{"formula": "Pt2Ag3 intermetallic", "case": "slab model of the (110) surface, thickness ≈ 9 Å, indexed as {210} in the underlying cubic cell", "xc": "r²SCAN", "density of states within about 0.2 eV of the Fermi energy [states/eV per atom]": 0.534}
{"formula": "CuZnAs (copper zinc arsenide)", "sg": "Cmc2_1", "case": "silicon incorporated on the arsenic sublattice, 1 in every 8 substituted", "xc": "LDA", "density of states within about 0.4 eV of the Fermi energy [states/eV per atom]": 0.114}
{"formula": "CaEuPBr", "sg": "P2/m", "xc": "MS-PBEl", "maximum local spin moment [μB]": 6.599}
{"formula": "TaNbMoMn intermetallic", "sg": "F-43m", "case": "(110) slab, 8.8 Å thick", "xc": "SevenNet-0 (machine-learned potential)", "surface energy [J m-2]": 2.45}
{"formula": "CaWO4 (calcium tungsten oxide)", "sg": "C2/c", "case": "rhenium incorporated on the tungsten sublattice, 1 in every 4 substituted", "xc": "HSE06", "remark": "doubtful: the result may have an error that comes from the set-up or the analysis", "maximum local spin moment [μB]": 0.433}
{"formula": "MnS (manganese sulfide)", "sg": "I-4m2", "case": "chromium incorporated on the manganese sublattice, 1 in every 16 substituted", "xc": "r²SCAN+rVV10", "total spin magnetic moment of the cell [μB]": 1, "maximum local spin moment [μB]": 4.237}
{"formula": "WMoRu3Co3 intermetallic", "sg": "P-6m2", "case": "rhodium incorporated on the ruthenium sublattice, 1 in every 9 substituted", "xc": "WC", "remark": "doubtful: it includes the strain energy of another functional's geometry", "substitutional energy [eV]": -0.39}
{"formula": "MgZnSeTe", "sg": "R3m", "xc": "sX-LDA", "calculated largest gap near EF [eV]": 2.087, "calculated E_LUMO − E_HOMO [eV]": 2.087}